Task: estimate the PBEsol on HSE06 geometries result for the N-F pair (N_C–F_C) in 4H-SiC (4H polytype, charge -1, spin 1/2, on the hexagonal site of C and the quasi-cubic site of C, about C1 symmetry, nucleus: Si with 3 C at 1.89 to 1.94 Å, 2.97 Å from the atom with the most spin) (remark: the isotropic part lacks core polarization).
Answer: ²⁹Si isotropic hyperfine coupling constant -240 MHz and axial component b of the ²⁹Si hyperfine tensor (A∥ = a + 2b) -15.8 MHz

Q: What does PBEsol on HSE06 geometries give for the Fe-B pair (Fe_i–B_Si) in Si (charge +1, spin 2, about Cs symmetry, nucleus: Si with 1 B at 2.17 Å, 3 Si at 2.37 to 2.47 Å and 1 Fe at 2.54 Å, 2.54 Å from the atom with the most spin, mean of 2 alike) (remark: the isotropic part lacks core polarization)?
A: The ²⁹Si isotropic hyperfine coupling constant is -2.56 MHz and the axial component b of the ²⁹Si hyperfine tensor (A∥ = a + 2b) is -1.77 MHz.

Task: estimate the PBEsol on HSE06 geometries result for interstitial Si in beta-Si3N4 (space group P63/m) (charge +1, spin 1/2, about S6 symmetry, nucleus: Si with 6 N at 2.51 to 2.53 Å and 6 Si at 2.84 to 2.85 Å, part of the defect and with the most spin) (remark: the isotropic part lacks core polarization).
Answer: ²⁹Si isotropic hyperfine coupling constant 67.7 MHz and axial component b of the ²⁹Si hyperfine tensor (A∥ = a + 2b) -88.6 MHz

Task: estimate the r2SCAN on HSE06 geometries result for B on Si's site next to P on Si's site in α-quartz SiO2 (space group P3221) (charge +1, spin 1/2, about C1 symmetry, nucleus: Si with 4 O at 1.59 to 1.67 Å, 1.67 Å from the atom with the most spin) (remark: the isotropic part lacks core polarization).
Answer: ²⁹Si isotropic hyperfine coupling constant 19.0 MHz and axial component b of the ²⁹Si hyperfine tensor (A∥ = a + 2b) -0.51 MHz

Task: estimate the r2SCAN on HSE06 geometries result for a vacancy of Ge next to a vacancy of Si in zinc-blende SiGe (space group F-43m) (an ordered alloy, charge +1, spin 1/2, about Cs symmetry, nucleus: Si with 3 Ge at 2.42 to 2.54 Å, 3.65 Å from the atom with the most spin, mean of 2 alike) (remark: the isotropic part lacks core polarization).
Answer: ²⁹Si isotropic hyperfine coupling constant -34.4 MHz and axial component b of the ²⁹Si hyperfine tensor (A∥ = a + 2b) -1.85 MHz

Q: What does DD-PBE0 on HSE06 geometries give for the vacancy-Al pair (V_O–Al_Si) in sinoite (Si2N2O) (charge 0, spin 1/2, about C1 symmetry, nucleus: Si with 1 O at 1.62 Å and 3 N at 1.72 to 1.74 Å, 3.02 Å from the atom with the most spin) (remark: this charge is never the stable one; the isotropic part lacks core polarization)?
A: The ²⁹Si isotropic hyperfine coupling constant is -11.8 MHz and the axial component b of the ²⁹Si hyperfine tensor (A∥ = a + 2b) is -1.33 MHz.